reaction CHCHC(CHC)CHC* + O* → CCHC(CHC)CHC* + OH* on the Co(0001) surface; harmonic transition-state theory on rev-vdW-DF2 (remark: this method missed its lab check on barriers); log10 k_fwd (s⁻¹ per site, unit coverages) at 200 °C 1.0; log10 k_fwd (s⁻¹ per site, unit coverages) at 300 °C 3.1; log10 k_fwd (s⁻¹ per site, unit coverages) at 400 °C 4.7; log₁₀(k_−1/s⁻¹), reverse step, per site with θ = 1 for each reacting adsorbate, T = 300 °C 5.7
the gas-phase reaction ZnH → Zn + H; CCSD(T)//PBE0-D3(BJ); BDE at 298 K 87.1 kJ/mol
monoclinic GaInO4Zn (space group P2/m), vacancy-H pair (V_Zn–H_i), with its cations ordered, net spin 1 μB at charge +2 and 0 μB at charge +1; HSE (remark: such values missed their lab check); Franck–Condon energy EFC in final charge state +2, from the ground-state geometry of initial charge state +1 0.73 eV; Huang–Rhys S of the final charge state +2 after a vertical transition at the geometry of charge state +1 22; effective vibrational energy ħΩ of the charge +2 state along the +2/+1 configuration coordinate 26 meV; Franck–Condon energy EFC in final charge state +1, from the ground-state geometry of initial charge state +2 1.15 eV; Huang–Rhys S of the final charge state +1 after a vertical transition at the geometry of charge state +2 32; effective vibrational energy ħΩ of the charge +1 state along the +2/+1 configuration coordinate 31 meV
Hf0.5Zr0.5O2:Ca (6.25 cat%) in the monoclinic P21/c phase with compensating V_O on 3.12% of sites, clamped to the polar phase's (001) plane at +2% biaxial strain, in its own lowest orientation, one quasi-random Hf15Zr15Ca2O62 cell; r2SCAN+rVV10 (remark: not checked against measurements); average clamped static dielectric constant 17.9; static out-of-plane κ at fixed strain, long and twofold axes in the film plane 20.0; mean high-frequency relative permittivity 4.58; lowest principal static κ at fixed strain 15.3; middle principal static relative permittivity at fixed strain 18.4; largest principal static dielectric constant at fixed strain 20.1
In-Zn-O in the amorphous phase (In:Zn at. ratio 1:5), Zn atom (bonded to 4 O at 1.89 to 2.31 Å), defect-free, quenched sample 2; LAK on r2SCAN geometries (remark: such values missed their lab check; a learned potential made the glass; the sign means little, as η is near 1); ⁶⁷Zn quadrupole coupling constant (C_Q) 36.4 MHz
gas-phase dissociative ionization e⁻ + InBr3(SMe2) → InBr3⁺ + Me2S + 2 e⁻; r2SCAN-D4//ωB97X-D3(BJ) (remark: not checked against measurements); thermodynamic energy threshold E_thr at 0 K 11.11 eV
Nb(110) with a terrace Br density of 0.8 per nm², etch step *NbBr3 + *Br → NbBr4(g) (the Nb is an adatom, and takes Br from the terrace), 1.23 nm² cell; RPBE//r2SCAN+rVV10 (remark: not checked against measurements); ΔE_rxn before desorption of the products 0.30 eV; energy of reaction forming the adsorbed product, lowest-energy structure found 0.27 eV
the aqueous oxidation of the Si-H bond of Si(OSiH3)(SiH3)2-H (a cluster model of silicon's native oxide) by peracetic acid, 3 further explicit waters, etchant at 1 mol/L, an alternative to the lowest path found, one-step oxidation; LC-ωPBE-D3(BJ)/SMD//B3LYP-D4 (remark: this method missed its lab check); ΔG‡ at 25 °C (maximum rise in G from the reactants or any prior minimum) 160.3 kJ/mol
hexagonal La2O3 (space group P-3m1), oxygen divacancy (V_O–V_O), charge -3, spin 3/2, on the O site with 4 La at a mean 2.39 Å and the O site with 4 La at a mean 2.39 Å, about C2h symmetry, nucleus: O with 4 La at 2.34 to 2.44 Å, 4.65 Å from the atom with the most spin, mean of 4 alike; HSE (remark: the ground state is unsure); ¹⁷O A-tensor eigenvalue of smallest magnitude 0.18 MHz; intermediate-magnitude principal value of the ¹⁷O hyperfine tensor -0.30 MHz; oxygen-17 hyperfine interaction tensor eigenvalue farthest from zero -1.44 MHz; core-polarisation term of the isotropic ¹⁷O HFCC 0.27 MHz
Ta (space group Im-3m), free-standing 1.17 nm thick (110) film, 5 atomic layers, with 6.5 O atoms/nm² adsorbed in an ordered layer on the top face; r²SCAN; O height above the topmost atom of the film 1.07 Å; closest contact distance from adsorbed oxygen to any tantalum atom 2.02 Å
rhenium atom replacing sulfur in a free-standing 2H-MoS₂ monolayer; HSE (remark: such sites, shapes and spins missed their lab check); total magnetic moment (spin only) in charge state +1 2 μB; nearest-neighbor Re–Mo distance in charge state +1 2.46 Å; QB(Re) at q = +1 0.33 e; total magnetic moment (spin only) in charge state 0 3 μB; nearest-neighbor Re–Mo distance in charge state 0 2.64 Å; QB(Re) at q = 0 0.28 e
wurtzite ZnO alloyed with Mg at 50% of the cation sites, (0001) film at +2% biaxial strain, one quasi-random Zn24Mg24O48 cell, lowest unconstrained path found for polarization reversal in 48 formula units; LDA (remark: not checked against measurements); polarization switching barrier 49.7 meV per formula unit
La/W co-doped tetragonal HfO2 (P42/nmc) with 12.5% La and 6.25% W on the cation sites, stress-free, one quasi-random Hf26La4W2O64 cell; GGA-PBEsol (remark: not checked against measurements; the tetragonal cell is distorted, and is tetragonal only on average); mean high-frequency relative permittivity 5.18
amorphous mixed oxide of indium, gallium and zinc in the atomic proportions 3:1:2, In atom (bonded to 6 O at 2.08 to 2.54 Å), defect-free, quenched sample 7; r2SCAN with semicore states (remark: such values missed their lab check, which had only other elements; a learned potential made the glass); C_Q (e²qQ/h) of ¹¹⁵In -159 MHz
gas-phase dissociation FeCp(SiH3)(CO)⁺ (rearranged) → Fe(SiH3)(CO) + Cp⁺; ωB97M-V//ωB97X-D3(BJ) (remark: not checked against measurements; a ground state's spin is unsure); dissociation energy at 0 K 4.61 eV
Mg cluster with 6 atoms on H-covered Si(111), at one H per top Si atom, unreacted with the surface; HSE06+D3(BJ)//r2SCAN+rVV10 (remark: the same calculation in r2SCAN+rVV10 missed its lab check; a larger cell may hold a lower, longer shape); energy of the heaped or upright form less the flat-lying form 0.12 eV
the gas-phase reaction Ru(C2H5)Cp(CO)2 + SiH(NH2)3 → RuH(C2H5)(CO)2 + Si(NH2)3(cyclo[CHCHCHCHCH]), second reactant: a molecular model of a hydride on nitride; surface modeled: silicon nitride; transition-state theory with Eckart tunneling on PBE0-D3(BJ)//ωB97X-D3(BJ) (remark: not checked against measurements; another of the model's groups binds in the highest saddle, which may lie too low); log₁₀ of the second-order rate constant (cm³ molecule⁻¹ s⁻¹) in the infinite-pressure limit at 100 °C -36.6; log₁₀ of the second-order rate constant (cm³ molecule⁻¹ s⁻¹) in the infinite-pressure limit at 200 °C -32.4; log₁₀ of the second-order rate constant (cm³ molecule⁻¹ s⁻¹) in the infinite-pressure limit at 300 °C -29.7; log₁₀ of the second-order rate constant (cm³ molecule⁻¹ s⁻¹) in the infinite-pressure limit at 400 °C -27.8
bare C54-TiSi2(001), Ta atom (in C8H24N4Ta; bonded to 4 N, and to 2 Si of the surface) of reacted Ta(NMe2)5 (split into C8H24N4Ta (on Si and Ti) and C2H6N (on Ti)), coverage 0.64 per nm²; r2SCAN ΔSCF on r2SCAN+rVV10 geometries (remark: its lab check passed, but had no case like this; the thin slab distorts; the surface is metastable, as it has a lower form; its calibration, in a metal, may not carry over; other products may be lower; less sure for a transition metal in a compound); Ta 4f7/2 core-electron binding energy (CEBE) from EF on a scale anchored to one measured line 23.66 eV
Si-rich hydrogenated amorphous silicon nitride (a-SiN:H, 13 at.% H, Si52N56H16 supercell), reaction Si-H + HF → Si-F + H2 of one molecule with one Si-H bond, at one 1.49 Å bond picked for a low transition state, with the attacked Si bonded to 1 H, 2 N and 1 Si, and the leaving H to 1 Si; r2SCAN on r2SCAN+rVV10 geometries (remark: the same calculation in r2SCAN+rVV10 missed its lab check on reaction energies; the glass is a bond-switching model); overall reaction energy from the separated molecule and glass to the reacted glass and gaseous by-product (negative if exothermic) -1.47 eV
diamond-cubic Ge (space group Fd-3m), substitutional N (N_Ge), at the measured lattice, charge -1; r²SCAN (remark: such values missed their lab check; one k-point can split like atoms by about 0.3 eV); ΔEB(Ge 2p) relative to the perfect crystal (initial state, mean of 3 atoms 4.7 Å from the defect centre) -0.46 eV
TiN(111) with a full layer of O in place of the next N layer, with adsorbed WF6, coverage 1.08 per nm², intact; vdW-DF2 (remark: not checked against measurements; an idealized termination); electronic adsorption energy ΔE_ads, exothermic negative -0.29 eV
OH-terminated amorphous Al2O3 (7.2 OH nm⁻²), reaction [C4H10N]* + MoO2Cl2 → Cl* + [C4H10N]MoO2Cl at a full inhibitor layer of butylamine (bound by BuNH2 + OH* → C4H10N* + H2O; 3.6 per nm²), 1.11 nm² cell, gas at 10 Pa; transition-state theory on ωB97M-V//r2SCAN+rVV10 (remark: not checked against measurements; from a constrained structure, not a true saddle; one patch of a glass that a learned potential made; the slab has a lower form; with estimated vibrations); common logarithm of the forward reaction rate coefficient (per second, from the adsorbed state) at 400 °C 1.9
Ir (space group Fm-3m), S on Ir's site; r²SCAN (remark: not checked against measurements); formation energy relative to the most stable S site 0.00 eV
Σ11 (113) symmetric tilt grain boundary about the [1-10] axis in fluorite CoSi2, with Mg substituting for Si, 1.07 solute atoms per nm²; r2SCAN + Landauer transport (remark: this method missed its lab check on pure metals' clean boundaries; may not be converged); additional specific resistance due to the solute -0.35 fΩ m²; specific resistance (resistance × area) 1.63 fΩ m²; mean electron reflectance 56.7 %; Landauer G/A 0.3473 ×10¹⁵ S/m²
amorphous SiO2 with a surface OH density of 4.1 nm⁻², O atom (in C3H8ClOSi; bonded to H and Si; donating an H bond to O) of the adsorbed product of the step O-Si(nPr)Cl2* + H2O → O-Si(nPr)Cl(OH)* + HCl (earlier: Si(nPr)Cl3 binds at O-H and loses Cl as HCl), coverage 0.69 per nm²; HSE06 ΔSCF on r2SCAN+rVV10 geometries (remark: not checked against measurements; one small patch, and a learned potential made the glass; the surface is metastable, as it has a lower form; the product may have lower forms); EB(O 1s) − EB(O 1s of O bonded to 2 H in gas-phase H2O) -1.72 eV
gas-phase reaction Li(Me-amd) → Li + Me-amd, Me-amd: N,N'-dimethylacetamidinato; a collision-limit estimate on CCSD(T)//PBE0-D3(BJ) (remark: not checked against measurements; the program warned about an electronic state); log10 of an upper bound on the high-pressure rate constant in s⁻¹ at 200 °C -26.2; log10 of an upper bound on the high-pressure rate constant in s⁻¹ at 300 °C -18.7; log10 of an upper bound on the high-pressure rate constant in s⁻¹ at 400 °C -13.5
free-standing (111) slab of polar orthorhombic (Pca21) ZrO2 with 5 cation layers, polar axis c, with 5 H2O taken up on each face per 46 Å² cell; one-shot HSE06 on r2SCAN+rVV10 orbitals and geometries (remark: not checked against measurements; some molecules are loosely bound and turn easily; sensitive to the arrangement of H; the k-mesh can miss a band edge); electron affinity from the bulk CBM at the positive polar surface 0.57 eV; bulk-referenced electron affinity (negative polarization face) 2.63 eV
gas-phase dissociative electron attachment e⁻ + Ir(EtCp)(C2H4)2 → Ir(C2H4)2⁻ + EtCp; B2GP-PLYP-D3(BJ)//ωB97X-D3(BJ) (remark: not checked against measurements); thermodynamic energy threshold E_thr at 0 K 3.17 eV
fluorinated rutile SnO2(110), with 4.7 terminal F and 4.7 bridging F per nm², etch step *SnF + *O + HF(g) + HF(g) → *SnF-F + *O-H + HF(g) (HF splitting its H-F bond over SnF and O, with a second HF as the proton's relay), 1.29 nm² cell; HSE06-D3(BJ)//r2SCAN+rVV10 (remark: not checked against measurements; sensitive to the slab's thickness); E(slab with both reactants co-adsorbed) − E(slab) − ΣE(isolated molecules) -0.77 eV
c-In2O3, interstitial O (O_i), net spin 1 μB at charge -1 and 0 μB at charge -2; r²SCAN (remark: one charge is never the lowest (negative U); the host also self-traps holes; such values missed their lab check); PL band width W(0 K) for hole capture by the -2 state 0.35 eV
single gas-phase pair of neutral H and Pt atoms, lowest electronic state found, spin-unrestricted; scalar-relativistic r2SCAN; ⟨S²⟩ value at R = 0.7 Å 0.75; ⟨S²⟩ value at R = 0.8 Å 0.75; ⟨S²⟩ value at R = 0.9 Å 0.75; ⟨S²⟩ value at R = 1 Å 0.75; ⟨S²⟩ value at R = 1.1 Å 0.75; ⟨S²⟩ value at R = 1.2 Å 0.75
clean (111) surface of rhodium, Cl atom (bonded to Hf) of intact adsorbed HfCl4, coverage 1.01 per nm²; r2SCAN+rVV10; interatomic distance between bonded Cl and Hf atoms 2.34 Å; perpendicular height above the outermost heavy atom of the adsorbate-free substrate 3.8 Å